{"formula": "Mg4SSe2Te", "sg": "R3m, #160", "xc": "r2SCAN+SOC", "volume [Å³ per atom]": 27}
{"formula": "Ti4Ru", "sg": "I4/m", "xc": "MACE-MPA-0 (machine-learned potential)", "volume [Å³ per atom]": 16}